Simulation summary

| formula | case | functional | remark | result |
|---|---|---|---|---|
| perovskite BaZrO3 with 2 interstitial H and 1 Ba vacancy in 8 formula units | lowest arrangement found, stress-free, space group Pmm2 | r²SCAN+rVV10 | not checked against measurements | effective CN of Zr atoms 5.9; maximum atomic displacement of Zr relative to its ideal position 0.10 Å; maximum atomic displacement of O relative to its ideal position 0.42 Å; mean H–X distance (X = bonded atom) 0.969 Å; shortest H bond length 0.969 Å; effective CN of H atoms 1 |
| (Ta, N) co-substituted perovskite BaZrO3 (1 Ta on Zr sites and 1 N on O sites per 8 formula units) | most stable configuration found, fully relaxed cell, P4 symmetry | r²SCAN+rVV10 | not checked against measurements; its symmetry isn't settled | effective CN of Zr atoms 6; maximum atomic displacement of Zr relative to its ideal position 0.02 Å; mean Ta–X distance (X = bonded atom) 2.020 Å; shortest Ta bond length 1.894 Å; effective CN of Ta atoms 5.6; maximum atomic displacement of Ta relative to its ideal position 0.13 Å |
| o-ZrO2 (Pca2₁, polar) with 1.56% of O sites vacant and uncompensated | constrained to polar-phase (001) (ε_biaxial = 0%), own most stable orientation, Zr32O63 per cell | r²SCAN+rVV10 | - | average effective coordination number of Zr 6.6; average length of bonds to Zr 2.145 Å; average effective coordination number of O 3.4; average length of bonds to O 2.144 Å |